r2SCAN meta-GGA predicts that LaPbAlHfO6 in F-43m has a density of 8.711 g/cm³, a mean NN distance of 2.093 Å, a lattice constant a of 7.904 Å and an avg. NN distance at the Hf site (6 neighbors) of 2.054 Å.

DFT (PBE) predicts that Ni₂Ag₃Sn₂ in Pnma has a magnetization M of 0.00 μB per atom.

rev-vdW-DF2 predicts that ZrMoSe₃Te in P3m1 (under biaxial strain of -2.4% in the (0001) plane) has an average volume per atom of 22.7 A^3/atom.

rev-vdW-DF2 predicts that GeBi₂Sb₂Te₇ in P3m1 (under biaxial strain of -2.4% in the (0001) plane) has a calculated band gap of 0.25 eV.

HSE06@PBE predicts that MgAg₂SiS₄ in I4̄ has a calculated band gap of 2.96 eV.

LAK gives CaCl2-type VO2 in Pnnm an electronic DOS in a window of about ±0.4 eV centered on the Fermi energy of 0.428 states/eV per atom, a spin polarization P close to the Fermi level of 99.75 % and a largest local spin magnetic moment μ_spin of 1.122 Bohr magnetons.

rSCAN predicts that Pt₃ZnO₆ in Cmmm has an average volume per atom of 11.3 A^3/atom.

EAM (force field) gives Fe5Ni2 in C2/m (remark: without LO-TO splitting) a highest Γ-point phonon frequency of 379 1/cm.

DFT-LDA gives Cs₂SnBr₆ in Fm3̄m an average volume per atom of 31.0 A^3/atom.

DFT (PBE) predicts that LiMg2Pt in Fm-3m (-1% biaxial strain in the (111) plane) (remark: without LO-TO splitting) has a highest Γ-point phonon frequency of 368 1/cm.

DFT (PBEsol) gives MnVAsBi in P3m1 an electronic DOS in a window of about ±0.2 eV centered on the Fermi energy of 0.611 states/eV per atom, a ⟨vF⟩ of 2.236 10⁵ m/s, a spin polarization P close to the Fermi level of -6.03 % and a largest local spin magnetic moment μ_spin of 2.936 Bohr magnetons.

LAK predicts that Zr₂CS MAX phase has an electronic DOS in a window of about ±0.2 eV centered on the Fermi energy of 0.210 states/eV per atom.

Stillinger-Weber (force field) predicts that ordered ZnSe₀.₄Te₀.₆ in I4̄m2 (+3% axial strain in the [001] direction) has an energy relative to the unstrained structure of 4.222 meV/atom and a uniaxial stress σ (positive in tension) of 1.762 GPa.

rev-vdW-DF2 gives Ge₂InGaTe₅ in P3m1 (under biaxial strain of +0.75% in the (0001) plane) (remark: doubtful) an electronic DOS in a window of about ±0.2 eV centered on the Fermi energy of 0.332 states/eV per atom.

r2SCAN meta-GGA predicts that BaMgC2O6 in R-3c has a calculated Eg^dir of 5.131 eV.

DFT (PBE) gives C15 NbCo₂ (under biaxial strain of -2% in the (001) plane) a density of 9.426 g/cm³, a mean NN distance of 2.465 Å, a shortest Nb–neighbor distance in the first coordination shell of 2.740 Å, a first-shell Nb bond distance (max.) of 2.890 Å and a strain component in the direction normal to (001) of 1.999 %.